{"formula": "defect chalcopyrite ZnGa2Te4", "xc": "revPBE0", "calculated Eg^dir [eV]": 2.583, "lab value": "band gap = 1.35 eV (defect chalcopyrite, 298 K, structure uncertain)"}
{"formula": "Y2CuAgC", "sg": "P4/mmm", "xc": "HSE", "cell volume per atom [Å³/atom]": 19.1}